formula; system; method; length of the W–Cl bond that is cleaved in the reaction [Å]; MBO(W–Cl) for the bond broken during the reaction; length of the H–P bond that is cleaved in the reaction [Å]; MBO(H–P) for the bond broken during the reaction; W-P internuclear distance for the bond formed in going from reactants to products [Å]; bond order (Mayer) of the W–P bond formed on going from reactants to products
the reactant complex of the gas-phase protolysis WOCl4 + PH3 → WO(PH2)Cl3 + HCl; singlet; ωB97X-D3(BJ); 2.30; 1.06; 1.41; 0.96; 2.78; 0.45